DFT results

r2SCAN predicts that cesium scandium zirconium nitride (CsSc2Zr2N5) in Cmmm, #65 has a net magnetic moment μ of 0.00 μB per atom.

G₀W₀@r2SCAN (with r2SCAN's spin-orbit coupling added) gives potassium lanthanum bismuth sulfide (K4LaBi3S8) in R-3m, #166 a computed minimum direct band gap (G0W0+SOC) of 2.27 eV and a computed energy difference between the lowest direct and fundamental quasiparticle gaps (G₀W₀ including spin–orbit coupling) of 0.23 eV.

r2SCAN gives Sc2Be17 in R-3m a net magnetic moment μ of 0.00 μB per atom.

r2SCAN predicts that a (112)-oriented surface of zirconium oxide (Zr5O2) in C2/c, #15 has a specific surface energy of 1.75 J m-2.

r2SCAN+rVV10 predicts that a neutral S vacancy in ScSbS3 in R-3 has a vacancy-induced change in total magnetic moment of 0.00 μ_B.

In experiments on MgSiP2 (I-42d), the band gap is 2.03 eV (chalcopyrite) and the density is 2.3 g/cm³ (chalcopyrite, 298 K, X-ray). HSE06 gives chalcopyrite magnesium silicon diphosphide a computed lowest direct bandgap of 1.99 eV, a mass density of 2.28 g/cm3 and a ΔE vs. competing phases of -68 meV atom⁻¹.

r2SCAN+rVV10 gives intermetallic Ca3La2Ni7 in P-3m1, #164 a shear modulus of 16 GPa and an elastic modulus of 44 GPa.

the study of adsorption in HSE06 (starting from r2SCAN+rVV10's structures) gives a (001)-oriented surface of palladium platinum tin sulfide (PdPt3Sn4S4) in P-1, #2 an adsorption energy E_ads of CO calculated with the HSE06 hybrid functional of -0.87 eV.

r2SCAN gives La3Th2Si3C in P63/mcm a net magnetic moment μ of 0.00 μB per atom.

HSE06 gives terbium platinum iodide (Tb6PtI10) in P-1, #2 (remark: 4f levels left out) a computed E_gap of 1.06 eV.

r2SCAN predicts that zinc tungsten nitride (Zn3WN4) in Pbca, #61 has a shear modulus of 60 GPa and an elastic modulus of 160 GPa.

r2SCAN, with faces that a learned potential relaxed and DFT didn't gives Zr4Ni2N in Fd-3m a formation energy of a 5 nm nanoparticle from MLIP-relaxed slabs (no DFT relaxation) of -0.553 eV atom⁻¹.

r2SCAN predicts that Tl2SiO5 in C2/c, #15 has a bulk modulus B of 124 GPa.

r2SCAN+rVV10 predicts that Y6Zr3N8F2 in R-3m, #166 has a mass density of 6.13 g/cm3, a ΔE vs. competing phases of 39 meV atom⁻¹, a cohesive energy of 6.76 eV atom⁻¹ and a density of states at the Fermi energy of 0.21 per eV per atom.

r2SCAN gives interstitial He in Nb4MoO13 in Pm a binding energy of an extra helium atom to the host lattice of -0.10 eV, a relaxation volume of one He interstitial of 0.7 Å³ and a He-induced change in net cell magnetic moment (one atom added) of 0.00 μ_B.

PBEsol gives Zr3O3N2 in P-1 a net magnetic moment μ of 0.00 μB per atom.

r2SCAN+rVV10 predicts that a (100)-oriented surface of potassium scandium oxide (KSc3O5) in Pnma, #62 has a specific surface energy of 0.95 J m-2.

r2SCAN gives germanium antimonide in R3m, #160 a mass density of 5.87 g/cm3, a ΔE vs. competing phases of 125 meV atom⁻¹, a cohesive energy of 3.09 eV atom⁻¹ and a density of states at the Fermi energy of 0.28 per eV per atom.

a search for surface states (r2SCAN) gives MgCdZn2Be4Te8 in P1 (remark: may differ on a face or cut of like energy) a surface band gap (semilocal DFT) of 2.34 eV.

r2SCAN+rVV10 gives HgBrCl in Pnma, #62 an atomic volume of 28.9 Å3/atom.

In experiments on FeAlO3 (orthorhombic, Pna21), the saturation moment per atom is 0.08 μB (powder, approximate, spontaneous magnetization per Fe). r2SCAN+U gives iron aluminum oxide (FeAlO3) in C2/m, #12 a max. atomic moment of 3.99 μ_B, a μ0M of 0.00 T and an energy change from FM to the most stable non-FM ordering of -17 meV per magnetic atom.

r2SCAN predicts that titanium niobium boride (Ti3Nb7B20) in Pmmm, #47 has a net magnetic moment μ of 0.00 μB per atom.

HSE06+D3 predicts that Cs6Mg5As4S2 in Ibam, #72 has a computed lowest direct bandgap of 2.44 eV, a computed SOC-corrected band gap of 2.32 eV, a mass density of 4.20 g/cm3 and a ΔE vs. competing phases of 15 meV atom⁻¹.

HSE06 predicts that GeSi2O6 in C2/c, #15 has a computed E_gap of 5.78 eV.